CaAuSi [#12] | r2SCAN | theoretical band gap with spin-orbit coupling 0.00 eV
AgBiSn2S4 [#10] | HSE06 | theoretical band gap with spin-orbit coupling 0.00 eV
In5Ga2Sn [#2] | r2SCAN | theoretical band gap with spin-orbit coupling 0.00 eV
Ca2SnBi4 [#139] | r2SCAN+rVV10 | theoretical band gap with spin-orbit coupling 0.00 eV
Sc4Ni3Au [#166] | r2SCAN | theoretical band gap with spin-orbit coupling 0.00 eV
Hf3Zr3NiSn2 [P-62m] | r2SCAN | theoretical band gap with spin-orbit coupling 0.00 eV
Ba3Au2Zn4 [C2/m] | r2SCAN | theoretical band gap with spin-orbit coupling 0.00 eV
SrTe3 [#123] | HSE06 | theoretical band gap with spin-orbit coupling 0.00 eV